Computed values

## Mo3Pt5 in P4/mmm
DFT-LDA results
density of states within about 0.2 eV of the Fermi level: 0.736 states/eV per atom

## Ni4In3Sn2Sb in P3m1, -2.4% biaxial strain in the (0001) plane
r2SCAN meta-GGA results
lattice constant a: 4.010 Å
lattice constant c: 13.09 Å
density: 8.550 g/cm³
mean distance to the nearest neighbour: 2.549 Å
shortest distance from Sb to its first shell of neighbours: 2.609 Å
longest distance from Sb to its first shell of neighbours: 2.637 Å

## Sn3SeTe5 in P3m1, No. 156
HSE06+D3(BJ) results
calculated band gap: 0.00 eV

## GaIrRuCr in R3m, No. 160
DFT (PBEsol) results
magnetic moment: 0.00 μB/atom

## C5FeO5 in C2/c, No. 15, at 3 GPa
HSE06+D3(BJ) results
calculated smallest direct gap: 4.755 eV

## Pt10GaTiP2 in I4/mmm, No. 139
DFT (PBEsol) results
density of states within about 0.4 eV of the Fermi level: 0.438 states/eV per atom

## Sn2CoN2 in I4/mmm
r2SCAN meta-GGA results
remark: doubtful
volume: 15.1 Å³/atom

## Zn3ScInSe6 in R3
vdW-DF2 results
electron effective mass: 0.20 m_e